DFT results

Pt3Zn3Ge2 [Pm] (under biaxial strain of -2.4% in the (001) plane, other dimensions fixed) was studied in PBE, where its density of states N(E) averaged over approximately EF ± 0.2 eV equals 0.306 states/eV per atom.
WC-type NbN was studied in r2SCAN, where its density of states N(E) averaged over approximately EF ± 0.2 eV equals 0.085 states/eV per atom and its energy relative to the rock-salt phase equals -230.3 meV per atom.
TaWGe [P3m1] was studied in LAK, where its density of states N(E) averaged over approximately EF ± 0.2 eV equals 0.431 states/eV per atom and its average vF equals 5.465 10⁵ m/s.
Within optB88-vdW, NbWTe4 [P-6m2] (under biaxial strain of +2% in the (0001) plane, other dimensions fixed) is found to have a density of states N(E) averaged over approximately EF ± 0.2 eV of 0.558 states/eV per atom.
SrFeCO2 [P4/mmm] (-0.75% uniaxial strain along [001]) was studied in PBE, where its density of states N(E) averaged over approximately EF ± 0.2 eV equals 0.327 states/eV per atom, its spin polarisation near the Fermi level equals 2.94 %, its maximum spin magnetic moment on a single atom equals 1.984 μB, its strain energy per atom equals 0.702 meV per atom and its uniaxial stress σ (positive in tension) equals -2.453 GPa.
Sc2HgO2Te2 [R3m] was studied in PBE+D3(BJ), where its density of states N(E) averaged over approximately EF ± 0.2 eV equals 0.335 states/eV per atom.
TaNbVN3 [P3m1] (+3% uniaxial strain along [0001]) was studied in revPBE (remark: doubtful), where its density of states N(E) averaged over approximately EF ± 0.2 eV equals 0.085 states/eV per atom.
Within optB88-vdW, Ni3Cu3Sn2 [Pm] (+3% biaxial strain in the (001) plane) is found to have a density of states N(E) averaged over approximately EF ± 0.2 eV of 0.541 states/eV per atom.
Ti2SSe3 [P3m1] was studied in optB88-vdW, where its density of states N(E) averaged over approximately EF ± 0.2 eV equals 0.288 states/eV per atom.
hexagonal close-packed Ir (under 5 GPa pressure) was studied in r2SCAN, where its density of states N(E) averaged over approximately EF ± 0.2 eV equals 1.128 states/eV per atom.
HfNbB2 [Pmn21] was studied in LDA, where its density of states N(E) averaged over approximately EF ± 0.2 eV equals 0.347 states/eV per atom.
Co2PtAl [Pmmm] (-0.8% biaxial strain in the (100) plane) was studied in PBEsol, where its density of states N(E) averaged over approximately EF ± 0.2 eV equals 1.161 states/eV per atom, its average vF equals 2.323 10⁵ m/s, its spin polarisation near the Fermi level equals -61.75 %, its maximum spin magnetic moment on a single atom equals 1.129 μB, its strain energy per atom equals 2.225 meV per atom and its average of the two in-plane principal stresses (tension taken as positive) equals -3.593 GPa.